Calculated properties

Crystal  Case  Method  Remark  log10 θeq of the intact molecule at 250 °C, neglecting reactions
Si(100)-(2×1), with one H on each dimer atom, carrying the product of Ru(PhEt)(Et-chd) → Ru(PhEt)* + Et-chd  H2 adsorbed, 1.18 nm² cell, gas at 10 Pa  transition-state theory on ωB97M-V//r2SCAN+rVV10  not checked against measurements; the precursor's own reaction is doubtful  -7.0